First-principles data

formula  space group  method  mean atomic volume [Å3/atom]
tetragonal gold boride AuB  I4/mmm, tetragonal  r2SCAN  14.4
MoAgNi2  I4/mmm  rev-vdW-DF2  13.3
Be2SnSiAs4  I-4  PBEsol  20.3
SrRu2GeAs  I4mm  LDA  18.3